{"compound": "rocksalt CaO with 4 Ca replaced by Sr in a supercell of 16 formula units", "system": "one quasi-random cell, stress-free, space group Fmm2, pseudocubic axes a ≤ b ≤ c", "method": "PBEsol", "remark": "not checked against measurements; includes local shifts around the defects", "site-averaged Ca polar displacement δa [Å]": 0.001, "average b-axis polar displacement of calcium atoms [Å]": 0.001, "average polar displacement of Ca along c [Å]": 0.000, "polarization estimated from nominal ionic charges [μC cm⁻²]": 0.0}